Computed values

Q: What does HSE06 give for a neutral vacant Y site (14-fold site) in Y$_9$In$_3$O$_2$ (#164) (28-atom cell)?
A: The density of states within about 0.4 eV of the Fermi level is 0.681 states/eV per atom.

Task: estimate the r2SCAN result for the (010) BaMgF$_4$ surface (#36) (7.3 Å film).
Answer: ionization potential 8.74 eV

Task: estimate the PBEsol result for a B-for-Be substitution (site 1 of 2) in MgBe$_2$Te$_3$ (#9) (1 in 12) (remark: doubtful).
Answer: net spin moment of the cell 0.169 μB and largest spin moment on one atom 0.040 μB

Task: estimate the HSE06 result for Sc substituting for In in Ni3InN (Pm-3m) (1 in 8).
Answer: substitution energy -0.93 eV

Q: What does HISS give for a (110) slab of C2 Cr1 Nb2 W1 (P4mm) (film thickness 11.1 Å)?
A: The density of states within about 0.2 eV of the Fermi level is 0.337 states/eV per atom.

Q: What does mBEEF give for a Co-for-Fe substitution in LiFeO$_3$ (#148) (1 in 8) (remark: doubtful: it includes the strain energy of another functional's geometry)?
A: The substitution energy is 1.67 eV.

Q: What does EAM (force field) give for MoCo$_2$ (#194)?
A: The elastic constant C44 is 44.59 GPa, the Poisson's ratio (Hill average) is 0.347, the longitudinal speed of sound in a polycrystal is 5.282 km/s, the transverse speed of sound in a polycrystal is 2.558 km/s and the elastic Debye temperature is 363.9 K.

Q: What does PBEsol give for VMoIr6 (P-6m2)?
A: The elastic constant C33 is 713.5 GPa, the elastic constant C44 is 188.4 GPa and the Poisson's ratio (Hill average) is 0.253.

Task: estimate the HSE06 result for the (11-20) CoAuAgSn$_2$ surface (#156) (6.5 Å film) (remark: doubtful: it includes the strain energy of another functional's geometry).
Answer: surface energy 0.35 J/m²

Task: estimate the PBEsol result for the (001) FeAl surface (#74) (12.3 Å film).
Answer: net moment 0.90 μB per atom

Q: What does optB86b-vdW give for the (110) surface of Sc2RhZn (Fm-3m) (4.6 Å film) (remark: doubtful: it includes the strain energy of another functional's geometry)?
A: The surface energy is 1.42 J/m².

Q: What does r2SCAN+SOC give for the (100) PdAuSn$_6$Sb$_2$ surface (#5) (11.6 Å film)?
A: The density of states within about 0.2 eV of the Fermi level is 0.385 states/eV per atom.

Q: What does vdW-DF2 give for a Br-for-S substitution (site 3 of 3) in ordered In$_{0.125}$Ga$_{0.875}$Se$_{0.625}$S$_{0.375}$ (#1) (1 in 6) (remark: doubtful: the moment doesn't fit the electron count, so bands are partly filled on this k-mesh)?
A: The calculated widest gap near the Fermi level is 0.452 eV and the calculated gap between filled and empty levels is 0.000 eV.

Q: What does HSE12s give for the (010) surface of Cd2Hg2ZnS5 (Cm) (8.1 Å film)?
A: The electron affinity is 4.19 eV.

Q: What does LDA give for NiAs-type ScTe (#194)?
A: The density of states within about 0.4 eV of the Fermi level is 0.763 states/eV per atom.

Q: What does PBEsol give for an Er-for-Cd substitution in rock-salt CdSe (1 in 16)?
A: The net spin moment of the cell is 2.698 μB and the largest spin moment on one atom is 2.550 μB.